Formula & Case & Theory & Remark & Initial-state Bader charge of Cu (no core hole) [e] & Final-state partial charge on Cu from Bader analysis, including the charge of the core hole [e] \\
\hline
bare Cu(100) & surface Cu atom (bonded to 8 Cu, and to N of the adsorbate; 0.1 Å above the adsorbate-free surface's top heavy atom; one of 4 alike) beside the adsorbed product of the step N2H4 → NH2* + NH2* (N2H4 dissociates at its N-N bond), coverage 0.99 per nm² & r2SCAN on r2SCAN+rVV10 geometries & the product may have lower forms & 0.22 & 0.71 \\